Computed values

Compound	System	Functional	Remark	Specific resistance added to the clean boundary's [fΩ m²]	Specific resistance [fΩ m²]	Mean electron reflection probability [%]	Landauer conductance per area [×10¹⁵ S/m²]
N at the Σ17 [001] (530) STGB in Mo (bcc)	interstitial, 3.46 solute atoms/nm²	LAK + Landauer transport	the same calculation in r2SCAN missed its lab check on pure metals' clean boundaries; may not be converged	0.101	1.04	54.5	0.5258
W solutes at the symmetric Σ11 (113)[1-10] tilt boundary in fcc Cu	substituted for Cu, areal solute concentration 3.14 atoms/nm²	PBEsol + Landauer transport	the same calculation in r2SCAN missed its lab check on pure metals' clean boundaries; may not be converged	0.992	1.06	54.5	0.5161